Simulation summary

TaNbRe4Mo2 [P-4m2] by OFR2 → N(E) within ~0.2 eV of EF 0.826 states/eV per atom
Ti3Au3Zn3Al2Ga [P-1], P-1 chemical order, 44% hetero-pairs by r²SCAN → average volume per atom 15.6 Å³/atom
MgZrAg [P4/nmm] by r²SCAN → formation energy -0.14 eV atom⁻¹
CuGaSi2O6 [R3], +1% biaxial strain in the (0001) plane by rSCAN (remark: doubtful) → hole effective mass (harmonic mean over directions) 4.485 m0
RbSc5Te8 [C2/m], -2% uniaxial strain along [100] by r²SCAN → strain energy per atom 1.976 meV per atom, stress along the uniaxial loading direction (positive for tension) -0.951 GPa
Ti6IrGa2 [P-62m] by MACE-MPA-0 (machine-learned potential) → bulk modulus 129 GPa
SrCu [I4/mmm] by GGA-PBEsol → average volume per atom 31.2 Å³/atom
MgPb3Sn2S6 [P3m1], -1.5% (0001) biaxial strain, out-of-plane dimension fixed by GGA-PBEsol → calculated Eg 0.00 eV
NpNi2Si2 [I4/mmm] by GGA-PBEsol → lattice constant a 3.868 Å, ρ 9.479 g/cm^3, average nearest-neighbor distance 2.424 Å, d_min(Si–first shell) 2.284 Å, maximum first-shell Si–neighbour separation r_max 2.377 Å [lab value: a = 3.935, c = 9.466 Å (ThCr2Si2 type)]
Mg4NiRhRu2Sb4 [I222] by HSE (remark: doubtful: it includes the strain energy of another functional's geometry) → formation energy -0.50 eV atom⁻¹
Ti5Ir7 [P-3m1] by GGA-PBEsol → average volume per atom 15.5 Å³/atom
Cr8Pt [I4/mmm] by GGA-PBEsol → average volume per atom 11.7 Å³/atom
CsTlCu2Br4 [I222] by HSE (remark: doubtful: this method may have relaxed the cell to another structure than the given one) → calculated Eg 4.17 eV
ScTi3Bi2P2 [P-3m1], P3m1 chemical order, 2% hetero-pairs by rMS-RPBEl (remark: doubtful: it includes the strain energy of another functional's geometry) → energy measured from that of the P3m1 ordering with an unlike-pair fraction of 24% -9.133 meV per atom
NbRu2CoAl2 [Pmma] by r²SCAN → N(E) within ~0.4 eV of EF 0.303 states/eV per atom, degree of spin polarisation around EF 5.08 %, maximum atom-resolved spin moment 0.450 Bohr magnetons
La3B2C2As2 [C2/m] by SCAN → N(E) within ~0.2 eV of EF 0.255 states/eV per atom
Rb2AgBr7 [I4/mmm] by GGA-PBEsol → average volume per atom 34.1 Å³/atom
LaNiSn2 [Cmcm], (001)-plane biaxial strain: -0.8% by r²SCAN → average volume per atom 23.3 Å³/atom
Ge3SiC2 [Cm] by HSE → calculated Eg 0.00 eV
HfNbAg [I4mm], on the lattice of HfZrAg by GGA-PBEsol → N(E) within ~0.2 eV of EF 1.437 states/eV per atom, average Fermi velocity 2.435 10⁵ m/s, c11 102.4 GPa, c12 47.45 GPa, c13 124.7 GPa, c33 88.68 GPa
Sc2MnZrO6 [R3], on the lattice of Sc2MnTiO6 by GGA-PBEsol → maximum atom-resolved spin moment 4.241 Bohr magnetons
Hf4Ru5Li [P4/mmm], cell parameters taken from Hf4Ru5Zn by r²SCAN → bulk modulus 164 GPa
BaBiSe2F [P4/nmm], +1.5% uniaxial strain along [110], other dimensions held by HSE → average nearest-neighbor distance 2.710 Å, d_min(F–first shell) 2.654 Å, maximum first-shell F–neighbour separation r_max 2.654 Å
SnPb5Se3TeS2 [Cm] by GGA-PBEsol → ρ 7.853 g/cm^3, average nearest-neighbor distance 2.944 Å, lattice constant a 14.18 Å, lattice constant b 4.283 Å, c 12.17 Å, conventional-cell β 115.0 degrees
Ag2BiGaSe4 [P-1], P-1 ordered phase by GGA-PBEsol → hole effective mass (harmonic mean over directions) 0.578 m0, energy difference ΔE with respect to the C2/m ordered configuration -32.13 meV per atom
Mn2Ga2S5 [P-3m1], spin-paired calculation by LAK (remark: doubtful: it includes the strain energy of another functional's geometry) → E − EFM (FM-initialized reference) 2907 meV per Mn atom
TiIrGe [Pnma] by HISS → average volume per atom 14.9 Å³/atom
Cs2MnFeC6N6 [Fm-3m] by HSE → magnetic moment per atom 0.31 μB/atom
Hf3Zr2SSe9 [P3m1] by LDA → calculated Eg 0.25 eV
Mn4NiAl5 [P4/mmm], (100)-plane biaxial strain: -1% by r²SCAN → N(E) within ~0.2 eV of EF 0.455 states/eV per atom, degree of spin polarisation around EF -25.79 %, maximum atom-resolved spin moment 2.803 Bohr magnetons, strain energy per atom 2.510 meV per atom, avg. in-plane stress (+ = tension) -2.971 GPa
Cd2Sn2STe3 [P4mm] by r²SCAN (remark: doubtful) → extinction coefficient at 589 nm 2.104
ScAg5 [C2/m], +2% (010) biaxial strain, out-of-plane dimension fixed by HSE → N(E) within ~0.2 eV of EF 0.409 states/eV per atom, strain energy per atom 7.487 meV per atom, avg. in-plane stress (+ = tension) 3.098 GPa